DFT results

Q: What does HSE06+D3(BJ) give for Hf2Sn3S9Se (Cm, monoclinic)?
A: The theoretical bandgap is 1.62 eV.

Q: What does hybrid DFT (HSE06) give for a (11-20) film of Rb2K2BeAs2 (about 8 Å thick (on the ordered crystal's own axes))?
A: The theoretical bandgap is 0.74 eV.

Task: estimate the hybrid DFT (HSE06) result for the (0 0 1) face of ordered Ga0.5Al0.5Cl2 (P2_1/c, monoclinic) (film thickness 14.1 Å).
Answer: theoretical bandgap 5.32 eV

Task: estimate the MS1 result for the (010) surface of Ag3AuS2 (Ibam) (6.3 Å film).
Answer: theoretical bandgap 1.98 eV

Task: estimate the hybrid DFT (HSE06) result for NaCaP (F-43m, cubic).
Answer: theoretical bandgap 2.58 eV

Task: estimate the DFT-LDA result for Ta2Co5NiAl4 (I4/mmm, tetragonal).
Answer: theoretical bandgap 0.00 eV

Q: What does LAK give for Ba3Fe2PbO9 (P-3m1, trigonal)?
A: The theoretical bandgap is 0.00 eV.

Task: estimate the hybrid DFT (HSE06) result for the (1 0 0) face of Rb2CaCl2I2 (I4/mmm, tetragonal) (film thickness 5.3 Å).
Answer: theoretical bandgap 4.96 eV

Q: What does HSEsol give for the (1 1 0) face of LiCdBO3 (P-1, triclinic) (film thickness 8.8 Å)?
A: The theoretical bandgap is 3.90 eV.

Q: What does hybrid DFT (HSE06) give for LiSr4Ta3O12 (Im-3m, cubic)?
A: The theoretical bandgap is 4.43 eV.

Q: What does HSEsol give for the (100) surface of CaAuBiSe3 (P21/m) (15.1 Å film)?
A: The theoretical bandgap is 1.09 eV.

Task: estimate the hybrid DFT (HSE06) result for the (0 1 0) face of CoIn2 (Fddd, orthorhombic) (film thickness 4.7 Å).
Answer: theoretical bandgap 0.00 eV

Task: estimate the hybrid DFT (HSE06) result for the (0 1 0) face of CaLaAgTe3 (P2_1/m, monoclinic) (film thickness 8.7 Å).
Answer: theoretical bandgap 1.76 eV

Q: What does DFT (r2SCAN) give for the (1 0 0) face of YGeS (P4/nmm, tetragonal) (film thickness 11.2 Å)?
A: The theoretical bandgap is 0.00 eV.

Task: estimate the hybrid DFT (HSE06) result for ordered Sr0.5Ca1.5Cd2P3 (Cm, monoclinic).
Answer: theoretical bandgap 1.30 eV

Q: What does DFT (r2SCAN) give for Ti6CoCu5 (C2/m, monoclinic)?
A: The theoretical bandgap is 0.00 eV.

Q: What does HISS give for the (11-20) face of ordered Mg0.5Cd0.25Zn0.25Te (R3m, rhombohedral) (film thickness 11.2 Å)?
A: The theoretical bandgap is 3.03 eV.

Task: estimate the hybrid DFT (HSE06) result for the (1 1 0) face of MgHfCuZn (F-43m, cubic) (film thickness 4.5 Å).
Answer: theoretical bandgap 0.00 eV

Task: estimate the hybrid DFT (HSE06) result for ZrSnTe4 (Cmc2_1, orthorhombic).
Answer: theoretical bandgap 0.63 eV

Task: estimate the PBEsol+DMFT result for Ni4ZnAl (C2/m, monoclinic).
Answer: theoretical bandgap 0.00 eV

Q: What does HSE12s+SOC give for the (0 0 1) face of ordered In0.5Ga0.5AlO3 (C2/c, monoclinic) (film thickness 7.8 Å)?
A: The theoretical bandgap is 3.17 eV.

Q: What does HISS give for the (110) surface of Zr5TaZn4 (P4/mmm) (7.1 Å film)?
A: The theoretical bandgap is 0.00 eV.

Task: estimate the hybrid DFT (HSE06) result for the (10-10) face of Sr2Cu3Al6 (P-62m, hexagonal) (film thickness 20.1 Å).
Answer: theoretical bandgap 0.00 eV

Task: estimate the hybrid DFT (HSE06) result for Ti3Mo2 (R-3m, rhombohedral).
Answer: theoretical bandgap 0.00 eV